Calculated properties

With rVV10, we obtain for monoclinic MnPSe4 (#12) a mean interlayer distance of 5.901 Å.
Calculations on tetragonal PtIn4 (101) (#125) (t_film = 8.5 Å) with PET-OMat-S (machine-learned potential) yield a surface formation energy of 0.5 J/m².